1. Mo substituting for Si at the Σ5 (310)[001] symmetric tilt grain boundary in fluorite CoSi₂, areal solute density 1/0.89 nm⁻²: r²SCAN (remark: not checked against measurements; the solute relaxes over 1 Å off that site) impurity segregation energy at the most favourable site with respect to a substitutional lattice site in bulk CoSi₂ (negative = exothermic) -0.90 eV